crystal & symmetry & system & functional & ρ(300 K) [μΩ·cm] & lab value \\
\hline
hcp Li & P6₃/mmc & uniaxial [0001] strain of +3% & r2SCAN & 8.7 & unstrained Li (Im-3m): resistivity = 8.55 μΩ cm (273 K, conductivity) \\
VTa & Pm3̄m & - & r2SCAN & 21.2 & - \\